Computed values

bare amorphous Al2O3, recoil ejection of Al from the surface, kick along the outward normal to the Al atom, which has 4 Al-O bonds to the surface and lies 1.23 Å below the highest atom, 1.11 nm² cell at 0 K, one trajectory after a recoil of 19.55 eV by r²SCAN molecular dynamics (remark: a learned potential made the glass) -> force on aluminum directed back towards the surface at 4.62 fs 4.59 eV/Å, force on aluminum directed back towards the surface at 9.54 fs 6.32 eV/Å, force on aluminum directed back towards the surface at 14.04 fs 5.47 eV/Å, force on aluminum directed back towards the surface at 20.08 fs 6.11 eV/Å, force on aluminum directed back towards the surface at 27.04 fs 2.49 eV/Å, force on aluminum directed back towards the surface at 33.41 fs 2.29 eV/Å